Compound	Space group	Case	Method	Remark	Result
CuC4N2H4Cl2	#12	free-standing 2D crystal, layer number N = 1	BEEF-vdW	-	ionization potential (IP) 5.86 eV
ordered Mg0.5Zn0.5Sc	#99	(110) slab, film 6.6 angstroms in thickness	r2SCAN-L	-	DOS within ~0.2 eV of EF 1.132 states/eV per atom
Sc4Cr2MnReC2Si4	#1	-	PBEsol	-	density 5.544 g/cm3; ⟨dNN⟩ 2.135 angstrom; unit cell dimension a 5.455 angstrom; b-axis lattice constant 5.878 angstrom; unit-cell parameter c 7.060 angstrom; mean Mn NN distance 1.827 angstrom
Rb2NiCl5	#107	(100) slab, film 17.6 angstroms in thickness	LDA	-	magnetization M 0.12 μB per atom
Ca4SO3Cl4	#5	-	r2SCAN+D3(BJ)	-	effective mass of electrons 1.01 m_e
Na5NpO6	#12	neutral vacancy on the Na sublattice (V_Na) (site 2 of 3), 36-atom simulation cell, with respect to the elemental phases	PBEsol	-	E_f 3.82 eV
V2MnPd8	#12	(100) slab, film 13.2 angstroms in thickness	HSE06	-	magnetization M 0.88 μB per atom
kotulskite (PdTe)	P63/mmc	(10-10) surface, 10.8 Å film	PBEsol	-	DOS within ~0.2 eV of EF 0.485 states/eV per atom
AlB3As4	#160	Si replacing As (Si_As) (site 4 of 4), site fraction 1/16	HSE06	-	calculated largest energy gap near the Fermi level 0.444 eV; calculated energy separation between the highest filled and lowest empty states 0.000 eV
Sb3AsTe3	#12	neutral interstitial Li atom (Li_i), supercell size: 42 atoms	BEEF-vdW	-	DOS within ~0.4 eV of EF 0.351 states/eV per atom
ScZr2Au6	#12	(100) slab, film 8.6 angstroms in thickness	PBEsol	-	surface energy 1.96 J m-2
GeSbTe3	#160	-	r2SCAN-L	doubtful: it includes the strain energy of another functional's geometry	formation energy -0.05 eV/atom
RuTlTeO6	#149	-	BEEF-vdW	-	DOS within ~0.4 eV of EF 0.389 states/eV per atom; spin polarisation in the vicinity of the Fermi level -31.77 %; largest on-site spin moment 1.086 μB
CaYCu2Ga4	#38	(110) slab, film 8.9 angstroms in thickness	HSEsol	-	vacuum work function 3.31 eV
Nb5Fe	Cmmm	-	MACE-MPA-0 (machine-learned potential)	-	formation energy 0.01 eV/atom
aluminum antimonide	#136	(100) slab, film 7.5 angstroms in thickness	optPBE-vdW	doubtful: it includes the strain energy of another functional's geometry	surface energy 0.28 J m-2
KLaFe2O6	#123	Zn replacing Fe (Zn_Fe), site fraction 1/8	MS0	-	DOS within ~0.4 eV of EF 0.178 states/eV per atom; spin polarisation in the vicinity of the Fermi level 1.94 %; total spin moment ms of the cell 22.06 μB; largest on-site spin moment 3.065 μB
IrAl3	#136	(100) slab, film 9.8 angstroms in thickness	r2SCAN	-	vacuum work function 4.54 eV
V3Ru2Fe2	-	(0001) film, about 12 Å thick (on the ordered crystal's own axes), with Ni for the outermost Fe	r2SCAN	doubtful: the cells may be in different spin or electronic states, so their differences needn't come from the stated change	DOS within ~0.2 eV of EF 0.766 states/eV per atom; spin polarisation in the vicinity of the Fermi level 27.76 %
Ca3Ni2Ga3	#12	(010) slab, film 6.1 angstroms in thickness	HSEsol	-	DOS within ~0.2 eV of EF 0.395 states/eV per atom
Ge6Si3C	#119	N replacing C (N_C), site fraction 1/5	r2SCAN	-	DOS within ~0.4 eV of EF 0.087 states/eV per atom
BaIr2PdGa4	#166	-	r2SCAN	-	DOS within ~0.2 eV of EF 0.343 states/eV per atom
Ni2Ge	P63/mmc	Fe substituting for Ni (11-fold site), 1 in 24	HSE06	-	DOS within ~0.4 eV of EF 0.382 states/eV per atom; spin polarisation in the vicinity of the Fermi level 2.15 %; total spin moment ms of the cell 2.352 μB; largest on-site spin moment 2.712 μB
V7Ge	#139	(100) slab, film 4.2 angstroms in thickness	r2SCAN	-	DOS within ~0.2 eV of EF 1.017 states/eV per atom
Ca2YCu4Ge4	#12	La replacing Ca (La_Ca), site fraction 1/6	PET-OMat-S (machine-learned potential)	-	substitution energy -0.62 eV
Ba3Sc4O9	#166	Rb replacing Ba (Rb_Ba) (9-fold site), x_Rb = 8.33%	mBEEF	doubtful: the moment doesn't fit the electron count, so bands are partly filled on this k-mesh	total spin moment ms of the cell 0.826 μB; largest on-site spin moment 0.042 μB
Sc3CoAl3Sn2	P31m	neutral Sn-on-Sc antisite, 27-atom cell	r2SCAN	-	DOS within ~0.4 eV of EF 0.407 states/eV per atom
Nb5Pt	P-1	-	PBEsol	-	incompressibility 206 GPa
Zr6CoIn2	#189	-	HSE06	-	DOS within ~0.4 eV of EF 0.857 states/eV per atom; Hill-averaged shear modulus GH 53.06 GPa; Hill-averaged Young's modulus 136.6 GPa; c11 177.6 GPa; c12 84.70 GPa; c13 64.84 GPa
Fe3As	P63/mmc	(10-10) surface, 4.3 Å film	PBEsol+SOC	-	DOS within ~0.2 eV of EF 0.875 states/eV per atom; largest on-site spin moment 2.518 μB; maximum absolute local orbital moment 0.060 μB
Fe4PdNi7	#65	-	HSE06	-	DOS within ~0.4 eV of EF 0.294 states/eV per atom; spin polarisation in the vicinity of the Fermi level -30.86 %; largest on-site spin moment 3.313 μB
Ti6Pt7Al16	#225	Co replacing Pt (Co_Pt) (site 1 of 2), site fraction 1/7	r2SCAN	-	unit cell dimension a 12.08 angstrom; mean dopant-site bond length (CN = 8) 2.425 angstrom; volumetric strain based on volume per atom -1.911 %